Calculated properties

Task: estimate the DFT-PBE result for ordered In0.25Sc0.125Ga0.125Al0.5N [Cm].
Answer: energy of mixing from InGaAl2N4 and InScAl2N4 in the Pm structure 6.480 meV/atom